Computed values

## K$_{3}$CrF$_{6}$ (Fm-3m)
r²SCAN+U results
other spins edge below the valence band top: 2.43 eV
other spins edge above the conduction band bottom: 0.69 eV

## Ba2La4CuPtO10 (Cmmm)
r²SCAN+U results
other spins edge below the valence band top: 0.01 eV
other spins edge above the conduction band bottom: 1.02 eV

## RbYb(SO$_{4}$)$_{2}$ (P2/c)
r²SCAN results
other spins edge below the valence band top: 0.13 eV
other spins edge above the conduction band bottom: 5.85 eV

## NaLiUF$_{6}$ (P4$_{2}$nm)
r²SCAN+U results
other spins edge below the valence band top: 3.82 eV
other spins edge above the conduction band bottom: 0.65 eV